WPd2Ag in P4/mmm, at 16 GPa; HSE06 hybrid DFT; near-Fermi-level density of states (DOS, window half-width ≈ 0.2 eV) 0.675 states/eV per atom; average Fermi velocity 4.725 10⁵ m/s
CoPt$_{6}$Ni in P4/mmm; DFT-LDA; near-Fermi-level density of states (DOS, window half-width ≈ 0.2 eV) 1.345 states/eV per atom; spin polarization near E$_{F}$ -30.27 %; maximum spin magnetic moment on a single atom 1.905 μB; magnetocrystalline anisotropy energy E$_{MCA}$ (positive favors an easy axis) 0.023 meV atom⁻¹; volumetric magnetocrystalline anisotropy K$_{mc}$ (positive for easy axis, negative for easy plane) 0.272 MJ/m³; μ$_{orb}$ of the most magnetic element -0.023 μB
Co$_{2}$Pd$_{3}$Fe in Pmm2; AM05; near-Fermi-level density of states (DOS, window half-width ≈ 0.2 eV) 1.005 states/eV per atom; spin polarization near E$_{F}$ -72.90 %; maximum spin magnetic moment on a single atom 2.938 μB
AuAl$_{8}$ in I4/mmm, +0.75% biaxial strain in the (100) plane; DFT (PBEsol); near-Fermi-level density of states (DOS, window half-width ≈ 0.2 eV) 0.337 states/eV per atom; E(ε) − E(0) 0.939 meV atom⁻¹; avg. in-plane stress (+ = tension) 1.211 GPa
V$_{3}$B$_{4}$ in Immm, +3% uniaxial strain along [001]; optB88-vdW; near-Fermi-level density of states (DOS, window half-width ≈ 0.2 eV) 0.434 states/eV per atom
Cu7Sn in Fm-3m; DFT-LDA; near-Fermi-level density of states (DOS, window half-width ≈ 0.2 eV) 0.300 states/eV per atom
HfTiZr$_{4}$Si$_{4}$ in P4/m; rVV10; near-Fermi-level density of states (DOS, window half-width ≈ 0.2 eV) 0.889 states/eV per atom
SrNiSn$_{3}$ in I4mm; SCAN; near-Fermi-level density of states (DOS, window half-width ≈ 0.2 eV) 0.336 states/eV per atom
Pb$_{2}$Si$_{2}$CGe$_{3}$ in Cmm2; r2SCAN+rVV10; near-Fermi-level density of states (DOS, window half-width ≈ 0.2 eV) 0.345 states/eV per atom
MoCo2NiSi5 in Cm, +1% uniaxial strain along [001]; DFT-LDA; near-Fermi-level density of states (DOS, window half-width ≈ 0.2 eV) 0.167 states/eV per atom
SrAg$_{6}$As$_{2}$ in P4/mmm, at 12 GPa; DFT (PBEsol); near-Fermi-level density of states (DOS, window half-width ≈ 0.2 eV) 0.344 states/eV per atom
PdPt$_{5}$B$_{2}$ in Immm, on the lattice of PdNi5B2; HSE06 hybrid DFT; near-Fermi-level density of states (DOS, window half-width ≈ 0.2 eV) 0.294 states/eV per atom
RbCuGaF$_{6}$ in P312; rSCAN (remark: doubtful: the average over energy may be far from the value at the Fermi level itself, and can even change the other way); near-Fermi-level density of states (DOS, window half-width ≈ 0.2 eV) 0.595 states/eV per atom
Ba$_{6}$MgPbO$_{2}$ in Fm-3m, +2% biaxial strain in the (001) plane, other dimensions held; MS0; near-Fermi-level density of states (DOS, window half-width ≈ 0.2 eV) 0.896 states/eV per atom
WP (tungsten monophosphide) in I4$_{1}$md; HSE06 hybrid DFT; near-Fermi-level density of states (DOS, window half-width ≈ 0.2 eV) 0.424 states/eV per atom; average Fermi velocity 5.630 10⁵ m/s
CeAl in Cmcm; DFT-LDA; near-Fermi-level density of states (DOS, window half-width ≈ 0.2 eV) 2.288 states/eV per atom; average Fermi velocity 1.822 10⁵ m/s